Computed values

Q: What does DFT-LDA give for ZnIn₂S₂TeSe in P1 (remark: doubtful: it includes the strain energy of another functional's geometry)?
A: The mixing energy relative to ZnIn₂S₂Se₂ and ZnIn₂S₂Te₂ in the P1 structure is 2.829 meV per atom.